Simulation summary

Calculations on the first transition state in the aqueous cleavage of the Si-O bond of Si(CH3)3-OSiH3 (a cluster model of a low-k organosilicate) by NH2O⁻ (3 further explicit waters, etchant at 1 mol/L, associative path; at this point: Si-O forms) with ωB97M-V/SMD//B3LYP-D4 yield a Wiberg bond order (WBO) of the silicon–oxygen bond to the leaving group of 0.59, an IAO charge on the central Si atom of 1.53 e, a charge of the departing O atom in the intrinsic atomic orbital basis of -1.03 e and a Wiberg bond order of the Si–O bond being formed of 0.17.

Calculations on the first intermediate in the aqueous cleavage of the Si-O bond of Si(OSiH3)(OH)2-OSiH3 (a cluster model of SiO2) by HF with HCl (3 further explicit waters, etchant at 1 mol/L, its parts already together, associative path; at this point: adduct) with ωB97M-V/SMD//B3LYP-D4 yield a Wiberg bond order (WBO) of the silicon–oxygen bond to the leaving group of 0.70, an IAO charge on the central Si atom of 1.92 e, a charge of the departing O atom in the intrinsic atomic orbital basis of -1.02 e and a Wiberg bond index of the newly formed Si–F bond of 0.50.

With ωB97M-V/SMD//B3LYP-D4, we obtain for the third transition state in the aqueous cleavage of the Si-O bond of Si(OSiH3)2F-OSiH3 (a cluster model of SiO2) by water (helped by H2SO4) (3 further explicit waters, etchant at 1 mol/L, its parts already together, associative path; at this point: Si-O breaks) a Wiberg bond order (WBO) of the silicon–oxygen bond to the leaving group of 0.18, an IAO charge on the central Si atom of 1.96 e and a charge of the departing O atom in the intrinsic atomic orbital basis of -0.87 e.

Calculations on the second intermediate in the aqueous cleavage of the Si-O bond of SiF2-O in the ring SiF2O(SiH2O)2 (a cluster model of strained SiO2) by H3PO4 (3 further explicit waters, etchant at 1 mol/L, associative path; at this point: adduct) with ωB97M-V/SMD//B3LYP-D4 yield a Wiberg bond order (WBO) of the silicon–oxygen bond to the leaving group of 0.34, an IAO charge on the central Si atom of 2.00 e and a charge of the departing O atom in the intrinsic atomic orbital basis of -0.86 e.

With ωB97M-V/SMD//B3LYP-D4, we obtain for the second transition state in the aqueous cleavage of the Si-O bond of Si(OSiH3)2(OH)-OSiH3 (a cluster model of SiO2) by H3PO4 with H3O⁺ (3 further explicit waters, etchant at 1 mol/L, its parts already together, associative path; at this point: H transfer) a Wiberg bond order (WBO) of the silicon–oxygen bond to the leaving group of 0.70, an IAO charge on the central Si atom of 1.87 e and a charge of the departing O atom in the intrinsic atomic orbital basis of -1.01 e.

Calculations on the second intermediate in the aqueous cleavage of the Si-O bond of Si(OSiH3)2(OH)-OSiH3 (a cluster model of SiO2) by water (3 further explicit waters, in pure water, associative path; at this point: adduct) with ωB97M-V/SMD//B3LYP-D4 yield a Wiberg bond order (WBO) of the silicon–oxygen bond to the leaving group of 0.48, an IAO charge on the central Si atom of 1.85 e and a charge of the departing O atom in the intrinsic atomic orbital basis of -0.98 e.

With ωB97M-V/SMD//B3LYP-D4, we obtain for aqueous Si(OH)2-O in the ring Si(OH)2O(SiH2O)2 (before any attack on the bond shown by the dash) a Wiberg bond order (WBO) of the silicon–oxygen bond to the leaving group of 0.71, an IAO charge on the central Si atom of 1.96 e, a charge of the departing O atom in the intrinsic atomic orbital basis of -1.02 e, an E_HOMO of -10.869 eV and a LUMO energy level (E_LUMO, potentially a diffuse state) of 0.649 eV.

Calculations on the intermediate in the aqueous cleavage of the Si-O bond of Si(OSiH3)(OH)2-OH (a cluster model of SiO2) by HF with H3O⁺ (3 further explicit waters, etchant at 1 mol/L, its parts already together, associative path; at this point: adduct) with ωB97M-V/SMD//B3LYP-D4 yield a Wiberg bond order (WBO) of the silicon–oxygen bond to the leaving group of 0.40, an IAO charge on the central Si atom of 1.93 e, a charge of the departing O atom in the intrinsic atomic orbital basis of -0.70 e and a Wiberg bond index of the newly formed Si–F bond of 0.52.

Calculations on the second transition state in the aqueous cleavage of the Si-O bond of Si(OH)3-OSiH3 (a cluster model of SiO2) by F⁻ with NH4⁺ (3 further explicit waters, etchant at 1 mol/L, its parts already together, associative path; at this point: Si-O breaks) with ωB97M-V/SMD//B3LYP-D4 yield a Wiberg bond order (WBO) of the silicon–oxygen bond to the leaving group of 0.21, an IAO charge on the central Si atom of 1.94 e and a charge of the departing O atom in the intrinsic atomic orbital basis of -1.04 e.

Calculations on the third transition state in the aqueous cleavage of the Si-O bond of Si(OH)F2-OSiH3 (a cluster model of SiO2) by NH2OH (by its O) (3 further explicit waters, etchant at 1 mol/L, associative path; at this point: 3 H transfers) with ωB97M-V/SMD//B3LYP-D4 yield a Wiberg bond order (WBO) of the silicon–oxygen bond to the leaving group of 0.50, an IAO charge on the central Si atom of 1.87 e and a charge of the departing O atom in the intrinsic atomic orbital basis of -0.98 e.

Calculations on the third transition state in the aqueous cleavage of the Si-O bond of Si(OH)2F-OSi(OH)3 (a cluster model of SiO2) by water (3 further explicit waters, in pure water, associative path; at this point: H transfer) with ωB97M-V/SMD//B3LYP-D4 yield a Wiberg bond order (WBO) of the silicon–oxygen bond to the leaving group of 0.42, an IAO charge on the central Si atom of 1.92 e and a charge of the departing O atom in the intrinsic atomic orbital basis of -0.92 e.

Calculations on TS1 of Si(OSiH₃)(OH)₂-OSiH₃ + H2O (Si–O scission, H₃PO₄-assisted, aqueous, SiO₂ cluster model) (3 further explicit waters, etchant at 1 mol/L, associative path; at this point: Si-O forms and H transfer) with ωB97M-V/SMD//B3LYP-D4 yield a Wiberg bond order (WBO) of the silicon–oxygen bond to the leaving group of 0.57, an IAO charge on the central Si atom of 1.88 e, a charge of the departing O atom in the intrinsic atomic orbital basis of -1.00 e and a Wiberg bond order of the Si–O bond being formed of 0.32.

Calculations on the third transition state in the aqueous cleavage of the Si-O bond of Si(OSiH3)2(OH)-OSiH3 (a cluster model of SiO2) by H2O2 (keeping its O-O bond) (3 further explicit waters, etchant at 1 mol/L, associative path; at this point: Si-O breaks) with ωB97M-V/SMD//B3LYP-D4 yield a Wiberg bond order (WBO) of the silicon–oxygen bond to the leaving group of 0.20, an IAO charge on the central Si atom of 1.89 e and a charge of the departing O atom in the intrinsic atomic orbital basis of -0.87 e.

Calculations on the first intermediate in the aqueous cleavage of the Si-O bond of SiH2(OSiH3)-OSiH3 (a cluster model of hydrogen silsesquioxane) by H3PO4 (3 further explicit waters, etchant at 1 mol/L, associative path; at this point: adduct) with ωB97M-V/SMD//B3LYP-D4 yield a Wiberg bond order (WBO) of the silicon–oxygen bond to the leaving group of 0.54, an IAO charge on the central Si atom of 1.32 e and a charge of the departing O atom in the intrinsic atomic orbital basis of -1.01 e.

Calculations on the first transition state in the aqueous cleavage of the Si-O bond of Si(OH)3-OAl(OH)3⁻ (a cluster model of a silicate of Al) by F⁻ (3 further explicit waters, etchant at 1 mol/L, associative path; at this point: Si-F forms) with ωB97M-V/SMD//B3LYP-D4 (remark: continuum solvation is poor at so high a charge) yield a Wiberg bond order (WBO) of the silicon–oxygen bond to the leaving group of 0.77, an IAO charge on the central Si atom of 1.89 e, a charge of the departing O atom in the intrinsic atomic orbital basis of -1.07 e and a Wiberg bond order of the Si–F bond being formed of 0.28.

With ωB97M-V/SMD//B3LYP-D4, we obtain for the second transition state in the aqueous cleavage of the Si-O bond of Si(OH)2F-OSi(OH)3 (a cluster model of SiO2) by acetic acid (3 further explicit waters, etchant at 1 mol/L, associative path; at this point: H transfer) a Wiberg bond order (WBO) of the silicon–oxygen bond to the leaving group of 0.44, an IAO charge on the central Si atom of 1.93 e and a charge of the departing O atom in the intrinsic atomic orbital basis of -0.93 e.

With ωB97M-V/SMD//B3LYP-D4, we obtain for the intermediate in the aqueous cleavage of the Si-O bond of Si(OH)3-OSO2OH (a cluster model of SiO2 in sulfuric acid) by water (helped by H3PO4) (3 further explicit waters, etchant at 1 mol/L, associative path; at this point: adduct) a Wiberg bond order (WBO) of the silicon–oxygen bond to the leaving group of 0.50, an IAO charge on the central Si atom of 1.89 e and a charge of the departing O atom in the intrinsic atomic orbital basis of -0.96 e.

Calculations on the second transition state in the aqueous cleavage of the Si-O bond of Si(OH)3-OSi(OH)3 (a cluster model of SiO2) by HF2⁻ with NH4⁺ (3 further explicit waters, etchant at 1 mol/L, its parts already together, associative path; at this point: 2 H transfers) with ωB97M-V/SMD//B3LYP-D4 yield a Wiberg bond order (WBO) of the silicon–oxygen bond to the leaving group of 0.43, an IAO charge on the central Si atom of 1.92 e and a charge of the departing O atom in the intrinsic atomic orbital basis of -0.92 e.

With ωB97M-V/SMD//B3LYP-D4, we obtain for the second transition state in the aqueous cleavage of the Si-O bond of SiF3-OSi(OH)3 (a cluster model of SiO2) by H3PO4 with H3O⁺ (3 further explicit waters, etchant at 1 mol/L, its parts already together, associative path; at this point: Si-O forms) a Wiberg bond order (WBO) of the silicon–oxygen bond to the leaving group of 0.62, an IAO charge on the central Si atom of 2.01 e, a charge of the departing O atom in the intrinsic atomic orbital basis of -1.03 e and a Wiberg bond order of the Si–O bond being formed of 0.07.

Calculations on the fourth transition state in the aqueous cleavage of the Si-O bond of Si(OH)F2-OSiH3 (a cluster model of SiO2) by water (helped by acetic acid) (3 further explicit waters, etchant at 1 mol/L, associative path; at this point: Si-O breaks) with ωB97M-V/SMD//B3LYP-D4 yield a Wiberg bond order (WBO) of the silicon–oxygen bond to the leaving group of 0.23, an IAO charge on the central Si atom of 1.99 e and a charge of the departing O atom in the intrinsic atomic orbital basis of -0.86 e.

With ωB97M-V/SMD//B3LYP-D4, we obtain for the second transition state in the aqueous cleavage of the Si-O bond of Si(OH)3-OGe(OH)3 (a cluster model of SiGe's oxide) by HF with H3O⁺ (3 further explicit waters, etchant at 1 mol/L, its parts already together, associative path; at this point: H transfer) a Wiberg bond order (WBO) of the silicon–oxygen bond to the leaving group of 0.44, an IAO charge on the central Si atom of 1.93 e and a charge of the departing O atom in the intrinsic atomic orbital basis of -0.88 e.

Calculations on aqueous Si(C2H5)(OH)2-OSiH3 (before any attack on the bond shown by the dash) with ωB97M-V/SMD//B3LYP-D4 yield a Wiberg bond order (WBO) of the silicon–oxygen bond to the leaving group of 0.72, an IAO charge on the central Si atom of 1.85 e, a charge of the departing O atom in the intrinsic atomic orbital basis of -1.02 e, an E_HOMO of -10.546 eV and a LUMO energy level (E_LUMO, potentially a diffuse state) of 0.772 eV.

With ωB97M-V/SMD//B3LYP-D4, we obtain for the third transition state in the aqueous cleavage of the Si-O bond of SiF3-OB(OH)2 (a cluster model of borosilicate glass) by HF2⁻ (3 further explicit waters, etchant at 1 mol/L, associative path; at this point: 2 H transfers) a Wiberg bond order (WBO) of the silicon–oxygen bond to the leaving group of 0.41, an IAO charge on the central Si atom of 1.99 e and a charge of the departing O atom in the intrinsic atomic orbital basis of -0.76 e.

Calculations on the second transition state in the aqueous cleavage of the Si-O bond of Si(OH)3-OB(OH)3⁻ (a cluster model of borosilicate glass) by HF with H3O⁺ (3 further explicit waters, etchant at 1 mol/L, its parts already together, associative path; at this point: H transfer) with ωB97M-V/SMD//B3LYP-D4 yield a Wiberg bond order (WBO) of the silicon–oxygen bond to the leaving group of 0.72, an IAO charge on the central Si atom of 1.91 e and a charge of the departing O atom in the intrinsic atomic orbital basis of -0.90 e.